## low-density a-InGaZnO4 (ρ = 5.53 g/cm³), In atom (with a share of the trapped electrons; neighbours O at 2.22, 2.28, 2.34, 2.40 and 2.43 Å; nearest metal In at 3.03 Å; 2.95 Å from the defect) at interstitial H (charge -1; as a hydroxyl; nearest metals In at 2.6 Å, In at 2.7 Å, In at 2.9 Å, Ga at 3.1 Å and In at 3.3 Å)
HSE06 on r²SCAN geometries results
remark: such values missed their lab check, which had only other elements; a learned potential made the glass; metals trap two of the electrons, and in HSE06 such forms are almost never as stable as charge +1
¹¹⁵In C_Q: -287 MHz
quadrupolar asymmetry parameter ηQ: 0.38